{"formula": "electron-induced heterolytic dissociation GaCl2(PH3) → GaCl2⁻ + PH3⁺ in the gas phase", "xc": "r2SCAN-D4//ωB97X-D3(BJ)", "remark": "not checked against measurements", "thermochemical threshold at 0 K [eV]": 7.25}
{"formula": "gas-phase dissociative ionization e⁻ + SbH2(iPr) → SbH2 + iPr⁺ + 2 e⁻", "xc": "B2GP-PLYP-D3(BJ)//ωB97X-D3(BJ)", "remark": "not checked against measurements", "thermochemical threshold at 0 K [eV]": 9.42}
{"formula": "the gas-phase dissociative ionization e⁻ + H2Se → SeH⁺ + H + 2 e⁻", "xc": "B2GP-PLYP-D3(BJ)//ωB97X-D3(BJ)", "remark": "not checked against measurements", "thermochemical threshold at 0 K [eV]": 12.92}
{"formula": "the gas-phase dissociative ionization e⁻ + GeH(GeH3) → Ge(GeH3) + H⁺ + 2 e⁻", "xc": "CCSD(T)//ωB97X-D3(BJ)", "remark": "not checked against measurements", "thermochemical threshold at 0 K [eV]": 16.50}
{"formula": "gas-phase ion-pair formation e⁻ + SnEt4 → SnEt3⁺ + C2H5⁻ + e⁻", "xc": "B2GP-PLYP-D3(BJ)//ωB97X-D3(BJ)", "remark": "not checked against measurements", "thermochemical threshold at 0 K [eV]": 9.15}
{"formula": "dissociative (e,2e) ionization of gas-phase Ir(PF3) to PF3⁺ and neutral Ir", "xc": "PBE0-D3(BJ)//ωB97X-D3(BJ)", "remark": "not checked against measurements; includes a large, rough spin-orbit shift", "thermochemical threshold at 0 K [eV]": 13.75}
{"formula": "the gas-phase ion-pair formation e⁻ + SnCl3(dmae) → SnCl3⁻ + dmae⁺ (rearranged) + e⁻", "case": "dmae: 2-dimethylaminoethoxo", "xc": "ωB97M-V//ωB97X-D3(BJ)", "remark": "not checked against measurements", "thermochemical threshold at 0 K [eV]": 4.48}
{"formula": "reaction ZrCl2(OH)2(g) + e⁻ → ZrCl(OH)2⁺(g) + Cl⁻(g) + e⁻", "xc": "PBE0-D3(BJ)//ωB97X-D3(BJ)", "remark": "not checked against measurements", "thermochemical threshold at 0 K [eV]": 8.34}